First-principles data

At the r2SCAN meta-GGA level, K2NiPbO4 (space group P2/m) shows a maximum local spin moment of 1.677 μB.